DFT results

Crystal & Symmetry & System & Method & Remark & Calculated energy band gap [eV] & experiment \\
\hline
Ge2CdBi2 & I4/mmm & - & r²SCAN & - & 0.00 & - \\
PtCo4Ni3 & Pmm2 & +1% biaxial strain in the (010) plane & HSE & - & 0.00 & - \\
ScYTe & P4/nmm & - & SG4 & - & 0.00 & - \\
Zr2Si (dizirconium silicide) & I4/mcm & under uniaxial strain of -0.75% in the [001] direction & GGA-PBEsol & - & 0.00 & unstrained Zr2Si (tetragonal, I4/mcm): band gap 0 eV (metallic, no gap) \\
Pb2AgCu3S4Se2 & P1 & in the Cu3AgSn2S4Se2 lattice & r²SCAN & - & 0.00 & - \\
Rh2NbZr2 & Immm & - & HISS & - & 0.00 & - \\
MgGa2SiAs4 & C2 & - & GW (G0W0@r²SCAN) & - & 1.44 & - \\
Pb2S3 & P21/c & - & SG4 & - & 0.00 & - \\
C6H14N8NiO2 & P21/c & - & r²SCANh & - & 2.43 & - \\
TiAl2MnO6 & R3 & biaxial ε∥ = +1%, (0001) plane & AM05 & not the ground state & 1.35 & - \\
Sn5S2SeTe2 & R-3m & under 2 GPa pressure & r²SCAN & - & 0.00 & - \\
Li3PO4 (lithium phosphate) & I-42m & - & GGA-PBEsol & - & 5.93 & Li3PO4 (γ, Pnma): band gap 8.0 eV (single crystal) \\
Ag3Cu5 & P2/m & - & M06-SX & - & 0.00 & - \\
AlBNP & C2/m & at 15 GPa & revM06 & - & 3.31 & - \\
YGeSi & Cmcm & - & HISS & - & 0.00 & - \\
AlPdF6 & C2/m & in the PdInF6 lattice & GGA-PBEsol & - & 0.00 & - \\